Computed values

tetragonal Sn2Zr6O [P4/mnc] | DFT-r2SCAN | formation enthalpy: -0.9 eV per atom
MgHf3N4 [R-3m] | DFT-r2SCAN | theoretical band gap Eg: 0.0 eV
monoclinic InCd2LiS4 [Cm] | DFT-HSE06 | theoretical min. direct gap: 2.36 eV | theoretical energy gap including spin-orbit interaction: 2.35 eV | crystallographic density Dx: 4.06 g/cm3 | signed distance to the hull of all other phases (positive above): 22 meV/atom
Ti5Al2Sn [I4/mmm] | DFT-r2SCAN | K0: 115 GPa